DFT results

[PBEsol ΔSCF on r2SCAN+rVV10 geometries] Ge(100)-(2×1), with one H on each dimer atom, N atom (in C6H18N3Ti; bonded to 2 C and Ti; one of 3 alike) of the adsorbed product of the step Ge-H* + Ti(NMe2)4 → Ge-Ti(NMe2)3* + HNMe2, coverage 0.78 per nm² (remark: not checked against measurements; the product may have lower forms): N 1s CLS vs. N bonded to 2 C and Ti in gaseous tetrakis(dimethylamido)titanium(IV) = 0.05 eV
[PBEsol ΔSCF on r2SCAN+rVV10 geometries] hydroxylated (001) surface of monoclinic ZrO2 with 7.5 bridging OH groups per nm², N atom (in C12H29N3Ta; bonded to 2 C and Ta) of the adsorbed product of the step O-H* + Ta(NtBu)(NEt2)3 → O-Ta(NtBu)(NEt2)2* + HNEt2, adsorption density 0.93 nm⁻² (remark: not checked against measurements; the product may have lower forms): core-level nitrogen 1s binding-energy shift relative to N bonded to 2 C and Ta in gaseous Ta(NtBu)(NEt2)3 = -0.40 eV
[r2SCAN ΔSCF] orthorhombic Hf0.5Zr0.5O2 between TiN(111) electrodes with 5.6 more O per nm², N atom (bonded to 3 Ti at 1.93 to 2.00 Å and 1 Hf at 2.08 Å; 2.3 Å from the defect's centre; 0.7 Å outside the electrode's outer plane that the polarization points towards) at interstitial F (1.6 Å into the electrode from the electrode's outer plane that the polarization points towards) in a stack (remark: atoms' shifts narrowly missed their lab check; one small model of the interface; the oxide has a head-to-head domain wall; includes a wider rearrangement of the stack; atoms move off their sites; the defect has rebonded away from its first site): N 1s binding energy shift with respect to the same atom without the defect = -1.62 eV
[r2SCAN ΔSCF on r2SCAN+rVV10 geometries] distorted cubic TaN(100) without adsorbates, N atom (bonded to 2 N, and to Ta of the surface) of intact adsorbed benzotriazole, adsorption density 0.65 nm⁻² (remark: not checked against measurements; the thin slab distorts; the surface is metastable, as it has a lower form; the slab is probably too thin, so it may be 0.4 eV off): core-level N 1s binding-energy shift (relative to N bonded to 2 N in gaseous benzotriazole, after adding the adsorbate-free surface's work function) = -3.70 eV, initial-state part of the N 1s shift (relative to N bonded to 2 N in gaseous benzotriazole, after adding the adsorbate-free surface's work function) = -0.80 eV, final-state (screening) part of the N 1s shift (relative to N bonded to 2 N in gaseous benzotriazole, after adding the adsorbate-free surface's work function) = -2.90 eV
[HSE06 ΔSCF] SiO2 on polar GaN surfaces, N atom (bonded to 3 Ga at 1.93 to 1.98 Å and 1 Ge at 1.99 Å; bonded to the added Ge; 1.4 Å into the GaN from the interface at the Ga face (0001) of GaN) at a Ga dangling bond (backed by three N) with Ge in place of the Ga (charge 0; 0.4 Å into the GaN from the interface at the Ga face (0001) of GaN) in a stack (remark: atoms' shifts narrowly missed their lab check; one small model of the interface): N 1s binding energy shift referenced to the average in the interior of defect-free GaN = -0.45 eV
[r2SCAN ΔSCF on r2SCAN+rVV10 geometries] (111) face of TiN with a full O adlayer, one-third H-capped, occupying the positions of the missing next N layer, N atom (in C11H24HfN3, which has no bond to the surface; bonded to H, 2 C and Hf; donating 2 H bonds to O) of reacted HfCp(NMe2)3 (turned into C11H24HfN3 (with H from the slab, with no bond to the surface)), adsorption density 0.62 nm⁻² (remark: not checked against measurements; an idealized termination; other products may be lower; the hole is probably overscreened in this small cell; a charge-transfer final state, so the main line may lie higher): core-level N 1s binding-energy shift (relative to N bonded to 2 C and Hf in gaseous HfCp(NMe2)3, a mean over 3 such atoms, after adding the adsorbate-free surface's work function) = 2.14 eV, final-state (screening) part of the N 1s shift (relative to N bonded to 2 C and Hf in gaseous HfCp(NMe2)3, a mean over 3 such atoms, after adding the adsorbate-free surface's work function) = -0.99 eV
[HSE06 ΔSCF on r2SCAN+rVV10 geometries] amorphous Ta2O5 with 4.7 OH per nm², N atom (bonded to 2 C and Si, and to Ta of the surface) of intact adsorbed SiMe3(NMe2), coverage 0.79 per nm² (remark: not checked against measurements; one small patch, and a learned potential made the glass; the surface is metastable, as it has a lower form; at best metastable, as a reacted form is lower): N 1s core-level shift (CLS) from the N site with 2 C and one Si as nearest neighbors in an isolated DMATMS molecule = -0.27 eV
[r2SCAN ΔSCF on r2SCAN+rVV10 geometries] hydroxylated wurtzite ZnO(0001) (5.6 bridging OH/nm²), N atom (in C2H7InNO; bonded to 2 C and In, and to Zn of the surface) of the adsorbed product of the step O-In(NMe2)2* + H2O → O-In(NMe2)(OH)* + HNMe2 (earlier: In(NMe2)3 monomer binds at O-H and loses NMe2 as HNMe2), adsorption density 0.92 nm⁻² (remark: not checked against measurements; the slab has an unscreened polarization field; the product may have lower forms): core-level N 1s binding-energy shift (relative to N bonded to 2 C and In in gaseous In(NMe2)3) = -1.62 eV, initial-state part of the N 1s shift (relative to N bonded to 2 C and In in gaseous In(NMe2)3) = -0.60 eV, final-state (screening) part of the N 1s shift (relative to N bonded to 2 C and In in gaseous In(NMe2)3) = -1.02 eV
[r2SCAN ΔSCF on r2SCAN+rVV10 geometries] hydroxylated monoclinic HfO2(001), with 7.6 bridging OH per nm², N atom (bonded to 2 C and Hf; one of 2 alike) of intact adsorbed HfCp(NMe2)3, coverage 0.95 per nm² (remark: not checked against measurements; partly dissociated, with a bond stretched by over 18%; at best metastable, as a reacted form is lower): core-level N 1s binding-energy shift relative to N bonded to 2 C and Hf in gaseous HfCp(NMe2)3, a mean over 3 such atoms = -0.42 eV, initial-state N 1s binding energy shift vs. N bonded to 2 C and Hf in gas-phase HfCp(NMe2)3, mean of 3 such atoms = 0.51 eV, final-state contribution to the N 1s core-level shift vs. N bonded to 2 C and Hf in gas-phase HfCp(NMe2)3, averaged over 3 such atoms = -0.93 eV
[PBEsol ΔSCF on HSE06 geometries] SiO2 on polar Al0.25Ga0.75N surfaces, N atom (bonded to 1 Al at 1.79 Å and 3 Ga at 1.88 to 2.24 Å; 2.2 Å from the defect's centre; 1.5 Å into the Al0.25Ga0.75N from the interface at the metal face (0001) of Al0.25Ga0.75N) at a Ga dangling bond (backed by three N) (charge -1; 0.2 Å into the Al0.25Ga0.75N from the interface at the metal face (0001) of Al0.25Ga0.75N) in a stack (remark: atoms' shifts narrowly missed their lab check; one small model of the interface): N 1s binding energy shift referenced to the average in the interior of defect-free Al0.25Ga0.75N = -1.34 eV, initial-state component of the N 1s binding-energy shift, referenced to the average peak position inside the pristine Al0.25Ga0.75N = -1.34 eV, total N 1s BE shift minus its initial-state part (ref. mean line inside defect-free Al0.25Ga0.75N) = 0.00 eV
[r2SCAN ΔSCF on r2SCAN+rVV10 geometries] Si(100)-(2×1), with one OH and one H on each dimer, and every OH on the same side of the row, N atom (in a molecule with no bond to the surface; bonded to H and 2 C) of intact adsorbed imidazole, coverage 0.85 per nm² (remark: not checked against measurements; the surface is metastable, as it has a lower form): core-level N 1s binding-energy shift (relative to N bonded to H and 2 C in gaseous imidazole) = -0.55 eV, initial-state part of the N 1s shift (relative to N bonded to H and 2 C in gaseous imidazole) = 0.86 eV, final-state (screening) part of the N 1s shift (relative to N bonded to H and 2 C in gaseous imidazole) = -1.41 eV
[r2SCAN ΔSCF] zircon-type ZrSiO4, Vac_O-N_O complex, charge -1, atom: N with 1 Si at 1.67 Å and 2 Zr at 2.04 to 2.12 Å, part of the defect (remark: such values missed their lab check): N 1s core-level binding energy shift relative to substitutional N on the O site in charge state -1 = 0.22 eV, initial-state contribution to the N 1s core-level shift relative to substitutional N on the O site in charge state -1 = 0.29 eV, N 1s XPS shift due to final-state effects (referenced to nitrogen substituting for oxygen in the -1 charge state) = -0.07 eV
[HSE06 ΔSCF on r2SCAN geometries] w-AlN, H_i-Ca_Al complex, charge 0, atom: N with 3 Al at 1.83 to 1.84 Å and 1 Ca at 2.19 Å, 2.2 Å from the defect (remark: such values missed their lab check): N 1s core-level shift relative to the perfect crystal = -1.01 eV
[PBEsol ΔSCF on r2SCAN geometries] beta-Si3N4 (P6_3/m), Hf_Si-B_Si complex, charge -1, atom: N with 1 B at 1.52 Å, 1 Si at 1.67 Å and 1 Hf at 1.97 Å, 1.5 Å from the defect (remark: such values missed their lab check): N 1s core-level shift relative to the same site in the perfect crystal = -1.65 eV, ΔEB(N 1s) relative to the perfect-crystal N site average = -1.94 eV
[r2SCAN ΔSCF] wurtzite GaN, Ga_i-Cd_Ga complex, charge +2, atom: N with 3 Ga at 1.88 to 1.96 Å and 1 Cd at 2.05 Å, 2.1 Å from the defect (remark: such values missed their lab check): N 1s core-level shift relative to the perfect crystal = 0.12 eV, initial-state term of ΔEB(N 1s) (defective minus perfect crystal) = 0.27 eV, screening contribution to the N 1s binding-energy shift with respect to the pristine crystal = -0.15 eV
[r2SCAN ΔSCF on r2SCAN+rVV10 geometries] bare (110)-oriented tungsten surface, N atom (in NH2; bonded to 2 H, and to 2 W of the surface) of the adsorbed product of the step NH3 → NH2* + H* (NH3 dissociates at a bond to H), adsorption density 0.88 nm⁻² (remark: not checked against measurements; the product may have lower forms): N 1s BE shift from N with 3 bonded H neighbors in NH3 vapor (WF of the adsorbate-free surface added) = -2.39 eV, nitrogen 1s chemical shift (initial-state part, relative to nitrogen bonded to 3 H in NH3 vapour, after adding the work function of the surface without adsorbates) = 1.92 eV, final-state (FS) term of the N 1s CLS (ref. N bound to 3 H in NH3 gas, adsorbate-free surface WF added) = -4.31 eV